Simulation summary

With r²SCAN+rVV10, we obtain for FePt2Ni (P4/mmm) (-1.5% uniaxial strain along [001]) a density of states within about 0.2 eV of the Fermi level of 0.596 states/eV per atom, a mean Fermi velocity of 4.264 10⁵ m/s, a spin polarisation near the Fermi level of -56.02 % and a largest spin moment on one atom of 3.440 μB.